DFT results

crystal & case & method & result \\
\hline
the reaction CH3CH(CH3)OH* → CH3CH(CH2)OH* + H* on Rh(111) precovered with 9.9 CO per nm² & 1.01 nm² cell & rev-vdW-DF2 & C-H distance in the transition state (breaking bond) 1.58 Å; magnitude of the transition state's imaginary frequency (rigid slab) 783 cm-1; net Bader charge on the adsorbate in the transition state 0.20 e; zero-point correction to the forward barrier -0.16 eV \\
CHCHCHCHCHO + O → CHCHCCHCHO + OH reaction with all species adsorbed on Ru(0001) & - & rev-vdW-DF2 & C-H distance in the transition state (breaking bond) 1.54 Å; H-O distance in the transition state (forming bond) 1.31 Å; magnitude of the transition state's imaginary frequency (rigid slab) 1646 cm-1; net Bader charge on the adsorbate in the transition state -1.66 e; zero-point correction to the forward barrier -0.14 eV \\